Calculated properties

CCSD(T)//ωB97X-D3(BJ) gives the gas-phase reaction HCl + Si(OCH3)(OSiH3)3 → Si(OH)(OSiH3)3 + CH3Cl (second reactant: a molecular model of a methoxy group; surface modeled: silica) (remark: not checked against measurements) a Δ$_{r}$H(298 K) of -23.4 kJ mol⁻¹.
PBE0-D3(BJ)//ωB97X-D3(BJ) predicts that the entrance-channel complex of the protolysis NbF$_{5}$(g) + HN(CH$_{3}$)$_{2}$(g) → Nb(N(CH$_{3}$)$_{2}$)F$_{4}$(g) + HF(g) (2S+1 = 1) (remark: not checked against measurements) has a H$_{rel}$ (298 K, separated reactants as zero) of -127.1 kJ mol⁻¹.
HSE06-D3//r2SCAN+rVV10 predicts that MgCp2 adsorbed on α-quartz SiO2(0001) with 9.7 geminal silanols per nm² (coverage 0.70 × 10¹⁴ cm⁻², molecular state) (remark: the same calculation in r2SCAN+rVV10 missed its lab check) has an E$_{ad}$ (negative values indicate attraction to the surface) of -0.48 eV.
transition-state theory on optB88-vdW//r2SCAN+rVV10 predicts that the reaction RuO4 → RuO4* (in which the surface's Si-N bond parts) at a full inhibitor layer of trichloro(propyl)silane (bound by Si(nPr)Cl3 + H* → SiC3H7Cl2* + HCl; 2.6 per nm²) on NH$_{2}$/NH-terminated amorphous Si$_{3}$N$_{4}$ (4.3 NH$_{2}$/nm², 4.3 NH/nm²) (surface cell area 1.16 nm², p = 10 Pa) (remark: not checked against measurements; from a constrained structure, not a true saddle; its edge-sharing tetrahedra may be unusually reactive; its electronic state is in doubt; one patch of a glass that a learned potential made; the final products' energy is unknown; the slab has a lower form; with estimated vibrations) has a log10 of the site-normalized net reaction rate in s⁻¹ at 150 °C, with competing channels neglected of -42.4, a log10 of the site-normalized net reaction rate in s⁻¹ at 250 °C, with competing channels neglected of -34.1 and a log10 of the site-normalized net reaction rate in s⁻¹ at 350 °C, with competing channels neglected of -28.5.
PBE0-D3(BJ)//ωB97X-D3(BJ) predicts that the gas-phase ligand-exchange reaction NbF$_{5}$ + Zn(C$_{2}$H$_{5}$)$_{2}$ → Nb(C$_{2}$H$_{5}$)F$_{4}$ + Zn(C$_{2}$H$_{5}$)F (remark: not checked against measurements) has a Δ$_{r}$H(298 K) of 32.1 kJ mol⁻¹.
optB88-vdW//r2SCAN+rVV10 predicts that the reaction [C5H7O2]* + Mo(C6H6)2 → [C5H7O2]Mo(C6H6)* + C6H6 at a full inhibitor layer of acetylacetone (enol) (bound by Hacac + OH* → C5H7O2* + H2O; 3.6 per nm²), less one molecule per cell, on amorphous Al2O3 with 7.2 OH per nm² (1.11 nm² cell) (remark: not checked against measurements; a lower path may exist; a structure isn't fully relaxed; an unconfirmed saddle; one patch of a glass that a learned potential made; the slab has a lower form) has an E$_{TS}$ − E(separated reactants) of 1.45 eV.
r2SCAN+rVV10 predicts that the reaction Si-O + NH3 → Si-NH2 + H-O of one molecule with one Si-O bond in a-SiOCN containing 11 at.% H (Si$_{40}$O$_{40}$N$_{18}$C$_{10}$H$_{14}$ cell) (at one 1.65 Å bond picked for a low transition state and for a low product, with the attacked Si bonded to 2 O and 2 N, and the leaving O to 2 Si at an angle of 134° to the bond, in the product) (remark: the glass is a bond-switching model) has an interatomic distance from the attacked Si center to the leaving-group O of 3.04 angstrom, a distance between the attacked Si and the N of the molecule of 1.69 angstrom, an interatomic distance between the reacting molecule's N and the migrating H of 3.99 angstrom and a d(O_leaving–H_transferred) of 0.97 angstrom.
ωB97X-D3(BJ) predicts that gaseous GaMe2(hfac)⁺ (doublet, cation of: (hexafluoroacetylacetonato)dimethylgallium) has a Hirshfeld charge on Ga of 0.63 e, a least positive Hirshfeld group charge among the methyl ligands of 0.05 e, a maximum Hirshfeld charge on a single methyl ligand of 0.26 e, a Hirshfeld charge on the hexafluoroacetylacetonato ligand of 0.06 e, an unpaired spin population on gallium from Hirshfeld analysis of 0.13 and a minimum Hirshfeld spin population of an individual coordinated methyl group of 0.12.
r2SCAN+rVV10 gives a C atom (in C3H10NSi; bonded to 3 H and Si; one of 3 alike) of reacted SiMe3(NHSiMe3) (split into C3H9Si (on Si) and C3H10NSi (on Si)) on bare Si(100) slab with p(2×2) dimer buckling (0.85 nm⁻² coverage) (remark: other products may be lower) an internuclear distance of the carbon-hydrogen bond of 1.09 angstrom, an internuclear distance of the carbon-silicon bond of 1.87 angstrom and a Δz above the uppermost heavy atom of the adsorbate-free surface of 3.4 angstrom.
HSE06 predicts that Y_Zr in a stack of (010)-oriented m-ZrO$_{2}$ between (001)-oriented TiN electrodes with an O excess of 5.5 nm⁻² (2.9 Å from the outermost electrode plane at interface 1, site bonded to 7 O, 9.2×10¹³ cm⁻²) (remark: one site in one model) has a defect-induced gain in Bader electrons of the electrode of -0.41 and a Bader charge of the Y atom of 2.27 e.
r2SCAN-D4//PBE0-D3(BJ) gives the gas-phase reaction SnCl3(NHMe) → SnCl3 + NHMe (remark: not checked against measurements) a reaction enthalpy for bond cleavage at 298 K of 239.7 kJ mol⁻¹.
PBEsol + Boltzmann transport gives cubic Li$_{2}$RhGa [No. 216] (remark: the same calculation in r2SCAN missed its lab check) a phonon-limited electron mean free path at 295 K, calculated as ρλ divided by the phonon-limited resistivity of 12.2 nm and a current-weighted mean electron scattering length λ$_{mfp}$ at 295 K of 12.7 nm.
RPBE gives Cu substituting for Al at the coincidence interface of Al-terminated θ-CuAl2(001) with O-terminated α-quartz SiO2(0001) (antisite areal density 1/1.08 nm⁻², 3:5 coincidence-site supercell, twisted by 15°, with 3.5% and -0.4% strain on SiO$_{2}$) (remark: not checked against measurements; an idealized interface, with no sites tried inside the SiO2; the partner has distorted; a lower structure may exist) a solute segregation energy to the energetically preferred site from a substitutional site in bulk CuAl$_{2}$ (negative if bound) of -0.48 eV.
r2SCAN-D4//ωB97X-D3(BJ) predicts that gaseous BMe3 (name: trimethylborane) (remark: this method's mean absolute error is over its lab check's limit) has a vertical ionisation energy (VIE) of 10.39 eV.
one-shot HSE06 on r2SCAN+rVV10 orbitals and geometries gives a free-standing (101) film of 6 cation layers cut from rutile (P42/mnm) TiO2 (at -2% biaxial strain, bare) (remark: not checked against measurements; the k-mesh can miss a band edge) a VBM depth below the mean vacuum level of the two faces of 7.77 eV.
LDA predicts that planar-constrained hexagonal h-ZnO with 8.33% of the cations replaced by Mg (stress-free, Zn$_{44}$Mg$_{4}$O$_{48}$ SQS supercell, one configuration) (remark: not checked against measurements) has a unit-cell dimension a of 3.379 angstrom and a c-axis lattice constant of 4.394 angstrom.
HSE06 (relaxed in HSE06) predicts that oxygen vacancy in amorphous Ga–Zn–O (Ga:Zn = 2:1) (realization no. 4 of the 168-atom cell) (remark: a learned potential made the glass; not checked against measurements) has an E$_{m}$ (long-range, from the deepest site), q = +2 of 1.43 eV.
r2SCAN + a Boltzmann-Landauer line model predicts that a polycrystalline NiSi conductor line in the MnP structure with a 1 nm nonconducting liner (trench twice as deep as wide, 295 K, diffuse walls, grain length a third of the conductor's width) (remark: not checked against measurements; some of the line model's inputs missed their lab checks; the grain boundaries' resistance may not be converged; the grain boundaries' resistance may depend on the cell) has an interconnect line resistance per unit length, trench width 12 nm of 3580 Ω/μm.
r2SCAN with semicore states gives an O atom (bonded to 1 In and 2 Zn at 1.87 to 2.09 Å) in amorphous In-Ga-Zn oxide (In:Ga:Zn = 2:1:2) (defect-free, quenched sample 4) (remark: such values missed their lab check; a learned potential made the glass) a NQCC C_Q for ¹⁷O of 4.67 MHz.
r2SCAN molecular dynamics gives the nitrogen recoil atom in hexagonal AlN [No. 186] (wurtzite, PKA bonded to 4 Al, 192-atom supercell at 0 K, recoil direction [0.19 0.81 -1 0.17], 14° from the direction to a bonded neighbor, impact parameter 0.4 Å with the Al atom 1.8 Å ahead, single trajectory at a PKA energy of 61.6 eV) a time of maximum potential energy of 69.1 fs, a recoil atom displacement at peak potential energy of 4.00 angstrom, a d$_{min}$(Al–Al) reached in the cell of 1.72 angstrom, a minimum Al–N distance reached in the cell of 1.00 angstrom and a d$_{min}$(N–N) reached in the cell of 1.29 angstrom.
rev-vdW-DF2//r2SCAN+rVV10 predicts that the reaction Ru(EtCp)2 → Ru(EtCp)* + EtCp* (Ru(EtCp)2 = bis(ethylcyclopentadienyl)ruthenium) at a full inhibitor layer of butylphosphonic acid (bound by BuPO3H2 → PC4H10O3* + ½ H2; 5.4 per nm²), less one molecule per cell, on bare Cu(111) slab (surface cell area 1.48 nm²) (remark: not checked against measurements; a surface atom is drawn up, over an unknown barrier; from a constrained structure, not a true saddle; the inhibitors move aside, over an unknown barrier; the reference layer relaxed to a lower form) has an E$_{TS}$ − E(separated reactants) of 3.55 eV, an E$_{a}$ from the adsorbed state of 3.99 eV and a transition-state energy difference between the inhibited and uninhibited surfaces (inhibited − uninhibited, each at its best site) of 3.45 eV.
r2SCAN+rVV10 on rescaled r2SCAN geometries predicts that F trapped at a vacancy of Si in TiSi [Pnma] (F next to 3 Ti, including the vacancy's formation, F taken from HF with release of H2, removed Si referred to the pure element) (remark: not checked against measurements) has a solution energy without ZPE correction of 1.50 eV and a heat of solution with the ZPE correction calculated in r2SCAN of 1.44 eV.
r²SCAN gives an O atom (bonded to 2 In and 1 Ga; to 2 In and 2 Ga without the defect; 3.14 Å from the defect) at an O vacancy holding two H (charge 0; as two H on metals; the missing O was bonded to 1 In, 1 Ga and 2 Zn; nearest metals Ga at 1.9 Å, Zn at 2.1 Å, Zn at 3.1 Å, In at 3.3 Å and In at 3.4 Å) in a-InGaZnO$_{4}$ cooled at a rate of 270 × 10¹² K/s (remark: not checked against measurements; a learned potential made the glass; includes a lasting rearrangement of the glass; with the core hole its sign may differ) an initial-state contribution to the O 1s binding energy shift from the average over O atoms in the defect-free film of 0.06 eV and an initial-state O 1s core-level shift (CLS) from the same atom's binding energy in the pristine structure of -0.49 eV.
ωB97X-D3(BJ) predicts that the transition state of the gas-phase reaction Ru(C2H5)Cp(CO)2 + cyclo[OSiH2OSiH2OSiH2] → Ru(OSiH2OSiH2OSiH2CH2CH3)Cp(CO)2 (singlet path; second reactant: a molecular model of a siloxane ring of three Si; surface modeled: silica) has an absolute frequency of the imaginary mode of 166 1/cm and a q$_{Hirshfeld}$ (first reactant fragment) of 0.52 e.
RPBE on r2SCAN geometries gives Rh on Ag's site at the top of the slip by 1/6[11-2] on (111) in Ag [Fm-3m] (remark: not checked against measurements) a segregation energy at the site closest to the fault plane (negative = bound) of 0.056 eV and a segregation energy at the lowest-energy site near the fault (negative = bound) of -0.001 eV.
HSE06 on r2SCAN geometries predicts that 1/3[$\bar{1}$100](0001) slip in hexagonal SiC [No. 186] (4H glide set, free hole density n$_{h}$ = 2×10²⁰ /cm³) (remark: not checked against measurements) has an unstable SFE with out-of-plane relaxation only of 3044 mJ/m² and a generalised stacking fault energy at complete slip, with relaxation restricted to the normal direction of 14.1 mJ/m².
ωB97M-V/SMD//B3LYP-D4 predicts that the first intermediate in the aqueous cleavage of the Si-O bond of Si(OSiH3)(OH)2-OSiH3 (a cluster model of SiO2) by water (helped by acetic acid) (3 further explicit waters, etchant at 1 mol/L, associative path; at this point: adduct) has a Si–O(leaving group) Wiberg bond index of 0.67, a charge of the central Si in Knizia's intrinsic atomic orbital scheme of 1.87 e and a leaving O atom charge (IAO) of -1.03 e.
PBE0-D3(BJ)//ωB97X-D3(BJ) gives the gas-phase dissociative ionization e⁻ + HfMeCl → HfMe⁺ + Cl + 2 e⁻ (remark: not checked against measurements) a thermodynamic threshold energy at 0 K of 11.54 eV.
B2GP-PLYP-D3(BJ)//ωB97X-D3(BJ) gives the gas-phase dissociative electron attachment e⁻ + WCp(CO)2(NO) → WCp(CO)2 + NO⁻ (remark: not checked against measurements; a ground state's spin is unsure) a thermodynamic threshold energy at 0 K of 4.68 eV.
HSE06 (relaxed in HSE06) + transition-state theory with r2SCAN prefactors predicts that H at an interstitial site in amorphous In-Ga-Zn oxide (In:Ga:Zn = 1:4:1 at. ratio) (realization no. 6 of the 174-atom cell) (remark: a learned potential made the glass; the activation energy is too high, to judge by measurements) has a log10 of the defect diffusion coefficient in cm²/s for charge state +1 at 100 °C of -21.0, a log10 of the defect diffusion coefficient in cm²/s for charge state +1 at 200 °C of -16.7, a log10 of the defect diffusion coefficient in cm²/s for charge state +1 at 300 °C of -14.0 and a log10 of the defect diffusion coefficient in cm²/s for charge state +1 at 400 °C of -12.0.
LAK on r2SCAN geometries predicts that an O atom (bonded to 4 In at 2.13 to 2.29 Å) in amorphous In$_{2}$O$_{3}$ (a-In$_{2}$O$_{3}$) (non-defective cell, melt-quench realization 4) (remark: such values missed their lab check; a learned potential made the glass) has a NQCC C_Q for ¹⁷O of -2.01 MHz.
r2SCAN+rVV10//rev-vdW-DF2 gives the surface reaction HI_ads → H_ads + I_ads on the Si termination of IrSi(011) (cell parameters b < a < c) (remark: the same calculation in rev-vdW-DF2 missed its lab check; the saddle is mainly another motion than the bond's breaking) a reaction barrier measured from the adsorbed reactant of 0.09 eV and an energy of the activated complex relative to the reactant in the gas phase of -0.38 eV.